formula; space group; theory; splitting of the top two valence bands [eV]
C₁₂H₈B₂Br₂O₂; #14; r²SCAN+rVV10; 0.00
C₂₆H₂₆O₈; #2; r²SCAN+rVV10; 0.16
TlPr(SeO₄)₂; #148; DFT (r2SCAN); 0.23
Cs3Sr2CaCl9; P-3m1; r²SCAN+rVV10; 0.00
KLiInAs2; C2/m; r²SCAN+rVV10; 0.35
LiAgSiF₆; #163; DFT (r2SCAN); 0.00
Lu2ZnO4; Fd-3m; DFT (r2SCAN); 0.00
Y₂GeTe₄; #12; r²SCAN+rVV10; 0.17
C₅H₁₅NO₆P₂; #2; r²SCAN+rVV10; 0.10
Ca₃ZnAl₄O₁₀; #29; DFT (r2SCAN); 0.00
Cs₂CuAuF₈; #71; DFT (r2SCAN); 0.00
C₁₈H₁₄BrNO₂S; #2; r²SCAN+rVV10; 0.00
CsK(OH)I; P21/m; r²SCAN+rVV10; 0.03
C8H5MnO3; P21/c; r²SCAN+rVV10; 0.00
Rb3NaZn2H8; P-3m1; DFT (r2SCAN); 0.31
Rb₂TlSbF₆; #146; DFT (r2SCAN); 1.53
Ba₂BiInSe₅; #36; r²SCAN+rVV10; 0.31
AcScTeO6; P312; DFT (r2SCAN); 0.12
Bi₃AuO₆; #36; DFT (r2SCAN); 0.15
Rb₆Te₂O₉; #15; DFT (r2SCAN); 0.00
Ca₃MoO₆; #148; DFT (r2SCAN); 0.01
C₁₆H₈F₆O₂; #14; r²SCAN+rVV10; 0.00
C₈H₉N₃O; #2; r²SCAN+rVV10; 0.02
Y₂ZnTiO₆; #146; DFT (r2SCAN); 0.10